Simulation summary

compound  space group  theory  result
monoclinic C14H16CdN2O6  P21/c, monoclinic  r2SCAN+rVV10  Bader partial charge averaged over N sites -1.34 e; Bader partial charge averaged over H sites 0.22 e; Bader partial charge averaged over Cd sites 1.37 e; Bader partial charge averaged over C sites 0.39 e; Bader partial charge averaged over O sites -1.27 e
MgGa12Al6  R-3  r²SCAN  Bader partial charge averaged over Mg sites 1.56 e; Bader partial charge averaged over Ga sites -0.41 e; Bader partial charge averaged over Al sites 0.55 e
O1-NiO2  P-3m1, trigonal  r2SCAN+U+rVV10  Bader partial charge averaged over Ni sites 1.54 e; Bader partial charge averaged over O sites -0.77 e
orthorhombic Ba3Pb2(BO3)3Br  C2221, orthorhombic  r²SCAN  Bader partial charge averaged over Ba sites 1.63 e; Bader partial charge averaged over Pb sites 1.35 e; Bader partial charge averaged over B sites 2.39 e; Bader partial charge averaged over O sites -1.56 e; Bader partial charge averaged over Br sites -0.75 e